Computed values

Crystal & System & Theory & Remark & Migration energy of the substitutional manganese–copper vacancy complex along [-101] [eV] & Migration energy of the substitutional manganese–copper vacancy complex along [1-21] [eV] \\
\hline
Mn diffusion along the coincidence interface of Cu(111) with Ta-terminated WC-type TaN(0001) & matched at 4:3 surface cells, rotated by 30°, TaN strained by -0.6% and -0.6% & RPBE & the same calculation in r2SCAN missed its lab check; an idealized interface & 0.56 & 0.56 \\